Simulation summary

| Formula | Symmetry | Functional | Remark | Result |
|---|---|---|---|---|
| InNbTeO5(TeO3) | Pca21 | r2SCAN meta-GGA | signs depend on the cell's orientation | SHG coefficient d33 4.57 pm/V; SHG coefficient d32 3.16 pm/V; SHG coefficient d31 2.88 pm/V |
| IrSbTe | P2₁3 | r2SCAN meta-GGA | - | fixed-lattice el-ph contribution to dE_g/dT at room temperature -0.32 meV/K; electron-phonon zero-point renormalization of the band gap (fixed lattice) -44 meV; electron-phonon renormalization of the band gap at room temperature (fixed lattice) -111 meV |